| compound | symmetry | system | method | remark | result |
|---|---|---|---|---|---|
| KSc₃In₂Se₆ | No. 63 | - | r2SCAN+rVV10 | - | formation energy per atom -1.54 eV/atom |
| Na₂ZnGeTe₄ | No. 82 | - | r²SCAN | - | rigidity modulus 5 GPa; Young's modulus (Y) 15 GPa |
| MgZnVO₄ | No. 74 | - | r²SCAN | - | rigidity modulus 77 GPa; Young's modulus (Y) 202 GPa |
| CuBe₃AlO₅ | No. 186 | - | r2SCAN+U | - | rigidity modulus 121 GPa; Young's modulus (Y) 304 GPa |
| kotulskite (PdTe) | P63/mmc | (20-21) surface | r²SCAN | - | specific surface energy 0.47 J m-2 |
| Ru₃Ga | No. 194 | - | r²SCAN | - | rigidity modulus 30 GPa; Young's modulus (Y) 88 GPa |
| La₃PTe₂ | No. 71 | - | r²SCAN | - | net spin moment 0.00 μ_B/atom |
| Gd2MgB4O10 | P21/c | - | r²SCAN | - | net spin moment 0.00 μ_B/atom |
| BiInO₃ | No. 62 | - | r²SCAN | - | computed VBM–CBM gap 2.53 eV |
| Ba₈Lu₃HfTa₄O₂₄ | No. 221 | - | r²SCAN | - | density 8.29 g/cc; ΔE vs. competing phases 13 meV/atom; E_coh 6.85 eV/atom; density of states at the Fermi energy 0.11 per eV per atom |
| Pt₅Zn₃ | No. 65 | - | r²SCAN | - | bulk modulus 214 GPa |
| ordered YGe₀.₇₅Si₀.₂₅ | No. 25 | - | r²SCAN | - | atomic volume 22.5 A^3/atom |
| YAgS₄ | No. 125 | - | HSE | - | computed Eg^dir 2.31 eV; computed SOC-corrected band gap 1.59 eV |
| LiTa4Os5 | C2/m | (31-1) surface | r²SCAN | - | work function φ 4.25 eV |
| Zr2AlN | P63/mmc | - | r2SCAN+rVV10 | - | bulk modulus 153 GPa |
| SrPd₂As₂ | No. 139 | - | r²SCAN | - | formation energy per atom -0.84 eV/atom |
| Ru₇IrB₁₆ | No. 25 | - | r²SCAN | - | rigidity modulus 165 GPa; Young's modulus (Y) 417 GPa |
| RbHoCdSe3 | Cmcm | - | r2SCAN+rVV10 | - | atomic volume 29.1 A^3/atom |
| Fe₅SiSb₂ | No. 140 | - | r²SCAN | - | atomic volume 14.1 A^3/atom |
| CoNi₃Si₄(012) surface | No. 11 | nonmagnetic calculation | r²SCAN | - | specific surface energy 1.83 J m-2 |
| Na₂LiAlH₆ | No. 14 | - | r²SCAN | - | formation energy per atom -0.30 eV/atom |
| Sr₂AlSi₂O₆N | No. 113 | - | r2SCAN+rVV10 | - | net spin moment 0.00 μ_B/atom |
| Mg₂Sc₂Ti₅O₂N₇ | No. 139 | - | r2SCAN+rVV10 | - | formation energy per atom -2.28 eV/atom |
| Li₂NbO₃ | No. 71 | - | r²SCAN | - | density 4.69 g/cc; ΔE vs. competing phases 82 meV/atom; E_coh 5.56 eV/atom; density of states at the Fermi energy 0.22 per eV per atom |
| PdAu₁₇In₃₆H | No. 25 | nonmagnetic calculation | r²SCAN | - | atomic volume 23.2 A^3/atom |
| Ta₃V₄Sn₃C₅ | No. 160 | - | r²SCAN | - | maximum local moment m_max 0.66 μB; net magnetization 0.00 T; magnitude of the spin polarization at the Fermi level 0.00 %; E(lowest non-FM order) − E(FM) -14 meV per magnetic atom |
| LuPuO₄ | No. 166 | - | r2SCAN, quasi-harmonic to first order | - | αV/3 at 300 K (r2SCAN) 8.8 ppm/°C; average linear thermal expansion coefficient from 300 to 1000 K calculated with r2SCAN 9.9 ppm/°C; r2SCAN Grüneisen parameter γ at 300 K 1.92; thermal pressure coefficient αK_T at 300 K calculated with r²SCAN 5.19 MPa/K |
| BeCoAlO₄(110) surface | No. 91 | nonmagnetic calculation | r²SCAN | - | specific surface energy 1.95 J m-2 |
| ZnBe₃Te₄(112̄0) surface | No. 160 | - | r2SCAN+rVV10 | - | VBM depth below vacuum 5.45 eV |
| V15N16 | P-6m2 | - | r²SCAN | - | density 6.23 g/cc; ΔE vs. competing phases 55 meV/atom; E_coh 5.99 eV/atom; density of states at the Fermi energy 0.18 per eV per atom |
| ordered Mg₀.₉₃₇₅Cd₀.₀₆₂₅O | No. 166 | - | HSE | - | net spin moment 0.00 μ_B/atom |
| Cs₄Nb₂₀S₄₁ | No. 156 | - | r2SCAN+rVV10 | the magnetic order is undecided | net spin moment 0.01 μ_B/atom |